DFT results

Calculations on niobium tin carbide MAX phase ((10-11)-oriented single crystal, current in the (10-11) plane at 90° to [-12-10], completely diffuse boundary scattering at the surfaces) with r²SCAN + a Boltzmann size-effect model (remark: not checked against measurements; its bulk resistivity comes from a calculation that missed its lab check) yield a square-wire resistivity at 295 K (5 nm wide) of 68.7 μΩ cm, a square-wire resistivity at 295 K (10 nm wide) of 48.7 μΩ cm and a square-wire resistivity at 295 K (20 nm wide) of 38.8 μΩ cm.
Calculations on SiCl2F2(ads) → SiCl2F(ads) + F(ads) on Si-terminated Mo5Si3(110) with rev-vdW-DF2 (remark: this method missed its lab check) yield an activation barrier from the adsorbed reactant of 0.97 eV and an energy of the transition state relative to the gas-phase reactant of 0.63 eV.
With r2SCAN, we obtain for [10-1](101) slip in germanium dioxide in P42/mnm, #136 (interplanar spacing 0.74 Å at the slip plane) a slip vector length of 5.263 Å.
With PBEsol (partly with r²SCAN force constants) + T-matrix and Boltzmann transport, we obtain for strontium incorporated on the carbon sublattice in zincblende silicon carbide (+4 charge state, 1 × 10²⁰ defects per cm³, excluding phonon scattering by free carriers) (remark: the same calculation in r2SCAN missed its lab check on dopants that give free carriers; the defect's scattering is probably a little low; from a small supercell, whose images affect the defect strongly; rough, as an atom is too loosely held to be harmonic) a lattice thermal conductivity at 300 K (with only the defect's force-constant change) of 161 W/(m K).
Calculations on HF2⁻-induced splitting of Sc(OH)F(H2O)-OSc(OH)2(H2O) (Sc2O3 model cluster) at its Sc–O bond under aqueous conditions (3 addl. explicit H2O, 1 M etchant, alt. path (not lowest found), ligand association at the metal first) with ωB97M-V/SMD//B3LYP-D4 (remark: this method missed its lab check; the metal has fewer neighbors than in many solids, so may react far more easily than its film; the metal may hold too few waters; ωB97M-V's barriers on metals are below measured ones; forms with a further bridge, which can be much lower, were left out) yield a Gibbs energy barrier at 25 °C (largest rise from the reactants or any minimum reached first) of 59.5 kJ/mol.
Calculations on the reaction Si-H* + butanal → Si-(butanal·H)* on Si(100)-(2×1):H with one H per dimer atom (A = 1.18 nm² per cell) with r²SCAN+rVV10 yield a length of the new H-C bond in the product of 1.10 Å and a length of the new O-Si bond in the product of 1.65 Å.
Calculations on the gas-phase dissociative electron attachment e⁻ + isoprene → CH2CHC(CH2)2⁻ + H (parent molecule: 2-methyl-1,3-butadiene) with r²SCAN-D4//ωB97X-D3(BJ) (remark: not checked against measurements) yield a thermochemical threshold energy at 0 K of 3.04 eV.
Calculations on the gas-phase ion-pair formation e⁻ + IrF2Cl → IrF2⁺ + Cl⁻ + e⁻ with r²SCAN-D4//ωB97X-D3(BJ) (remark: not checked against measurements) yield a thermochemical threshold energy at 0 K of 9.58 eV.
With r2SCAN, we obtain for LaRhSi in P213 (r2SCAN structure) a ballistic conductance per area (across the (001) plane) of 0.197 ×10¹⁵ S/m², a ballistic conductance per area (across the (110) plane) of 0.198 ×10¹⁵ S/m² and a ballistic conductance per area (across the (111) plane) of 0.202 ×10¹⁵ S/m².
With harmonic transition-state theory on RPBE//rev-vdW-DF2, we obtain for the reaction cyclo[CCHCHCHCH]* → CHCHCHCHC* on Ru/Si-terminated CsCl-type RuSi(110) (remark: the surface itself rearranges) a log10 of the backward rate constant in s⁻¹ (300 °C) of 3.1.
Calculations on substitutional chromium in fcc gold with PBEsol yield a local moment on the solute of 3.5 μB and a change in the total moment from the defect of 4.2 μB.
With transition-state theory on r²SCAN+rVV10, we obtain for the reaction [C2H5O]* + Hf(OtBu)4 → OtBu* + [C2H5O]Hf(OtBu)3 (Hf(OtBu)4 = tetrakis(tert-butoxo)hafnium) at a full inhibitor layer of ethanol (bound by EtOH → C2H5O* + ½ H2; 5.7 per nm²), less one molecule per cell, on clean Ru(0001) (supercell area 1.57 nm², p_gas = 10 Pa) (remark: not checked against measurements; an unconfirmed saddle; with estimated vibrations) a log10 of the prefactor of the reaction from the adsorbed state in s⁻¹ (250 °C) of 11.8 and a log10 of the rate constant of the reaction from the adsorbed state in s⁻¹ (250 °C) of -3.2.